[RPBE on r2SCAN geometries] fluorinated monoclinic HfO₂(-111) surface with 18.3 F atoms per nm², one impact of a neutral 25 eV H atom, incident along the normal, on a line that passes 1.14 Å from F 1.0 Å above the top and 1.30 Å from Hf 0.5 Å below the top, slab at 0 K, at the moment of the greatest force on the projectile (remark: not checked against measurements; one trajectory, not a mean): potential energy relative to the slab at rest and the projectile at infinity = 14.80 eV